Computed values

When Co1 Ni5 [Cmmm] (lattice fixed to that of CoCu5) is calculated with r²SCAN+rVV10, the DOS near EF (about ±0.2 eV) is 1.095 states/eV per atom, the DOS spin polarization near EF is -73.13 % and the highest spin magnetic moment among all atomic sites is 2.122 μB.
We ran r²SCAN+SOC on L21 MnCo2Si and found that its DOS near EF (about ±0.2 eV) is 0.279 states/eV per atom, its highest spin magnetic moment among all atomic sites is 3.172 μB and its maximum absolute site-resolved orbital moment m_orb is 0.020 μB. In the lab, it shows an ordered moment of 3.6 μB (L21, for Mn).